V_O in a TiN(001)/a-ZrO2/TiN(001) stack, site in the amorphous ZrO2 film with 4 Zr bonds, 7.9 Å from the electrode's outermost plane at interface 1, 8.6×10¹³ cm⁻²
functional: HSE
remark: one site in one model; only metastable here
charge state at the electrode Fermi level: 2 e
number of electrons transferred from the defect to the electrode (Bader): 0.80
shortest Zr-Zr distance across the vacancy: 3.44 Å

Ti_Hf substitutional defect in the TiN(001)/m-HfO2(010)/TiN(001) heterostructure with 3.7 O/nm² in excess, distance to the outermost electrode plane 10.6 Å, interface 2, in HfO2 (monoclinic), coordination 7 O, sheet density 9.4×10¹³ cm⁻²
functional: HSE
remark: one site in one model; another charge is nearly as low
charge state at the electrode Fermi level: -1 e
number of electrons transferred from the defect to the electrode (Bader): -0.45
shortest bond length of the Ti atom, to O: 2.01 Å
Bader charge on Ti: 2.10 e

Al in place of Si in the a-SiO2 stack between Mo(110) electrodes, with an added 1.8 O/nm², site in the amorphous SiO2 film with 4 O bonds, 9.2 Å from the electrode's outermost plane at interface 1, 8.9×10¹³ cm⁻²
functional: HSE
remark: one site in one model
charge state at the electrode Fermi level: -1 e
number of electrons transferred from the defect to the electrode (Bader): -0.37
shortest bond length of the Al atom, to O: 1.71 Å
Bader charge on Al: 2.59 e

an O vacancy in a stack of amorphous SiO2 between Ru(0001) electrodes with 1.1 more O per nm², 8.0 Å from the electrode's outer plane at interface 2, in the amorphous SiO2, at a site bonded to 2 Si, 10.5×10¹³ per cm²
functional: LAK
remark: one site in one model
charge state at the electrode Fermi level: 0.00 e
number of electrons transferred from the defect to the electrode (Bader): 0.00